Calculated properties

Sc3Tl2InTe6 (space group C2/m) by PBEsol => average volume per atom 29.8 A^3/atom